* GeO₈SiSn₂ (I-4): MACE-MPA-0 (machine-learned potential) second-order elastic constant C44 27.33 GPa, νH 0.382, longitudinal acoustic velocity (polycrystalline average) 6.431 km s⁻¹, vt (polycrystal) 2.807 km s⁻¹, Debye temperature ΘD from the average sound velocity 432.1 K
* Ge3S2Se (P-3m1): GGA-PBEsol second-order elastic constant C44 73.27 GPa, νH 0.203, longitudinal acoustic velocity (polycrystalline average) 5.245 km s⁻¹, vt (polycrystal) 3.201 km s⁻¹, Debye temperature ΘD from the average sound velocity 388.9 K
* AlInP₂Sn₄ (P-6m2): SevenNet-0 (machine-learned potential) second-order elastic constant C44 17.07 GPa
* LiTaO3 (R-3c): SevenNet-0 (machine-learned potential) second-order elastic constant C44 98.04 GPa